Simulation summary

Task: estimate the DFT (r2SCAN) result for Sc6RhIr5 (space group Cmmm) (remark: metallic, and in good metals electrons carry most of the heat).
Answer: bulk over shear modulus 2.39, longitudinal sound speed 4.95 km/s, transverse sound speed 2.57 km/s, mean sound speed 2.87 km/s, Debye temperature 335 K and minimum lattice thermal conductivity 0.86 W/(m K)

Q: What does r2SCAN+U give for triclinic Co3Cr4(PO4)6 (space group P-1)?
A: The bulk over shear modulus is 1.99, the longitudinal sound speed is 7.82 km/s, the transverse sound speed is 4.29 km/s, the mean sound speed is 4.78 km/s, the Debye temperature is 644 K and the minimum lattice thermal conductivity is 1.9 W/(m K).

Q: What does DFT (r2SCAN) give for tetragonal EuIr4B4 (space group P4_2/n) (remark: metallic, and in good metals electrons carry most of the heat)?
A: The bulk over shear modulus is 2.91, the longitudinal sound speed is 5.00 km/s, the transverse sound speed is 2.43 km/s, the mean sound speed is 2.73 km/s, the Debye temperature is 346 K and the minimum lattice thermal conductivity is 1.0 W/(m K).

Task: estimate the r2SCAN+rVV10 result for C16H26Cu2N4O12 (space group P-1).
Answer: bulk over shear modulus 2.07, longitudinal sound speed 4.20 km/s, transverse sound speed 2.27 km/s, mean sound speed 2.54 km/s, Debye temperature 365 K and minimum lattice thermal conductivity 1.1 W/(m K)

Task: estimate the r2SCAN+rVV10 result for monoclinic C8H2O4Cl4 (space group P2_1/c).
Answer: bulk over shear modulus 1.45, longitudinal sound speed 3.50 km/s, transverse sound speed 2.10 km/s, mean sound speed 2.32 km/s, Debye temperature 290 K and minimum lattice thermal conductivity 0.76 W/(m K)

Q: What does DFT (r2SCAN) give for monoclinic Mg2Ag8Sb (space group C2/m) (remark: metallic, and in good metals electrons carry most of the heat)?
A: The bulk over shear modulus is 3.48, the longitudinal sound speed is 3.70 km/s, the transverse sound speed is 1.69 km/s, the mean sound speed is 1.90 km/s, the Debye temperature is 215 K and the minimum lattice thermal conductivity is 0.57 W/(m K).

Task: estimate the DFT (r2SCAN) result for hexagonal Ca3Sn (space group P6_3/mmc) (remark: metallic, and in good metals electrons carry most of the heat).
Answer: bulk over shear modulus 1.42, longitudinal sound speed 4.44 km/s, transverse sound speed 2.68 km/s, mean sound speed 2.96 km/s, Debye temperature 280 K and minimum lattice thermal conductivity 0.55 W/(m K)

Q: What does r2SCAN+rVV10 give for monoclinic Na2O2·8H2O (space group C2/c)?
A: The bulk over shear modulus is 2.47, the longitudinal sound speed is 5.30 km/s, the transverse sound speed is 2.71 km/s, the mean sound speed is 3.04 km/s, the Debye temperature is 456 K and the minimum lattice thermal conductivity is 1.5 W/(m K).

Q: What does r2SCAN+rVV10 give for chalcopyrite InGaAs2?
A: The bulk over shear modulus is 1.82, the longitudinal sound speed is 4.58 km/s, the transverse sound speed is 2.58 km/s, the mean sound speed is 2.87 km/s, the Debye temperature is 292 K and the minimum lattice thermal conductivity is 0.63 W/(m K).

Task: estimate the DFT (r2SCAN) result for La2CuRhO6 (space group R-3).
Answer: bulk over shear modulus 2.90, longitudinal sound speed 5.89 km/s, transverse sound speed 2.87 km/s, mean sound speed 3.22 km/s, Debye temperature 417 K and minimum lattice thermal conductivity 1.2 W/(m K)

Task: estimate the r2SCAN+rVV10 result for triclinic C8H22I6N2 (space group P-1).
Answer: bulk over shear modulus 2.65, longitudinal sound speed 2.51 km/s, transverse sound speed 1.26 km/s, mean sound speed 1.41 km/s, Debye temperature 177 K and minimum lattice thermal conductivity 0.50 W/(m K)

Q: What does DFT (r2SCAN) give for tetragonal Sr2Pt3AuSi4 (space group P-4m2) (remark: metallic, and in good metals electrons carry most of the heat)?
A: The bulk over shear modulus is 2.51, the longitudinal sound speed is 4.44 km/s, the transverse sound speed is 2.26 km/s, the mean sound speed is 2.54 km/s, the Debye temperature is 285 K and the minimum lattice thermal conductivity is 0.71 W/(m K).

Task: estimate the r2SCAN+rVV10 result for tetragonal AgIn5Se8 (space group P-42m).
Answer: bulk over shear modulus 2.22, longitudinal sound speed 3.14 km/s, transverse sound speed 1.66 km/s, mean sound speed 1.86 km/s, Debye temperature 182 K and minimum lattice thermal conductivity 0.39 W/(m K)

Task: estimate the DFT (r2SCAN) result for rhombohedral Nb2Fe3Ir (space group R-3m) (remark: metallic, and in good metals electrons carry most of the heat).
Answer: bulk over shear modulus 2.40, longitudinal sound speed 5.38 km/s, transverse sound speed 2.79 km/s, mean sound speed 3.12 km/s, Debye temperature 382 K and minimum lattice thermal conductivity 1.0 W/(m K)

Q: What does r2SCAN+U give for inverse trirutile Cr2TeO6?
A: The bulk over shear modulus is 1.90, the longitudinal sound speed is 8.08 km/s, the transverse sound speed is 4.50 km/s, the mean sound speed is 5.01 km/s, the Debye temperature is 682 K and the minimum lattice thermal conductivity is 2.0 W/(m K).

Q: What does DFT (r2SCAN) give for monoclinic Sc6PTe3S2 (space group C2/m) (remark: metallic, and in good metals electrons carry most of the heat)?
A: The bulk over shear modulus is 1.57, the longitudinal sound speed is 5.64 km/s, the transverse sound speed is 3.31 km/s, the mean sound speed is 3.67 km/s, the Debye temperature is 393 K and the minimum lattice thermal conductivity is 0.88 W/(m K).